r2SCAN+rVV10 run on OH/Si(111) at 1 ML coverage (one OH atop each surface Si), band of the umbrella of CH3 bonded to Si (3 modes per cell) at the reacting site after the step O-H* + SiMe3(NMe2) → O-SiMe3* + HNMe2, 1.2 nm² cell (remark: not checked against measurements; an idealized termination; the product may have lower forms) finished: infrared intensity (per cell, field normal to the surface) = 23 km/mol
LAK on r2SCAN geometries run on F-43m BAs with [Si_As] = 2.3×10²¹ cm⁻³ (6.25% of As sites), periodic array of neutral dopants, at the undoped r2SCAN lattice, no spin-orbit coupling (remark: the same calculation in HSE06 missed its lab check) finished: calculated change in the band gap (undoped host with as many holes in jellium) = 0.036 eV, optical effective mass (undoped host with as many holes in jellium) = 0.389 m_e, unscreened plasma energy (undoped host with as many holes in jellium) = 2.84 eV